{"compound": "elementary step O3* → O2* + O* on the Ru(10-15) surface precovered by 2.4 Me-amd nm⁻²", "system": "1.69 nm² cell, Me-amd: N,N'-dimethylacetamidinate", "method": "harmonic transition-state theory on r²SCAN+rVV10//rev-vdW-DF2", "remark": "the same calculation in rev-vdW-DF2 missed its lab check on clean surfaces' barriers; an adsorbed state may be short-lived; it may split as it lands; no saddle, as the path falls straight to the products; may be too fast, as any rise to the separated fragments isn't counted; a reactant or product has no intact minimum", "log10 of the backward rate constant in s⁻¹ (300 °C, per site at unit coverages)": -16.1}
{"compound": "decomposition of surface-bound HCOOH to surface-bound HCOO and H on Mo(110) with 4.5 coadsorbed N(CH3)2 per nm²", "system": "surface cell area 1.12 nm²", "method": "harmonic transition-state theory on optB88-vdW//rev-vdW-DF2", "remark": "the same calculation in rev-vdW-DF2 missed its lab check on clean surfaces' barriers; the layer rearranges into a higher form than its reference, and a lower one may exist; an adsorbed state may be short-lived; the barrier may be too high, as the path starts above the reactants' lowest state", "log10 of the backward rate constant in s⁻¹ (300 °C, per site at unit coverages)": 0.6}
{"compound": "reaction Rh(EtCp)(chd)* + O* → Rh(cyclo[CH2CHCHCHCHCH])(EtCp)* + OH* on Rh(100)", "system": "chd: 1,3-cyclohexadiene", "method": "harmonic transition-state theory on RPBE//rev-vdW-DF2", "remark": "an adsorbate's ring lies on the surface, and has nearly left its metal", "log10 of the backward rate constant in s⁻¹ (300 °C, per site at unit coverages)": -14.5}